Calculated properties

r2SCAN gives Sr3IrN3 (space group P63/m) a largest atomic magnetic moment of 0.17 μ_B, a saturation magnetic polarisation J_s of 0.08 T and an absolute value of the spin polarization at E_F of 67 %. r2SCAN predicts that cubic Be15Cu8Ti6 (space group Fm-3m, No. 225) has an enthalpy of formation of -0.26 eV per atom.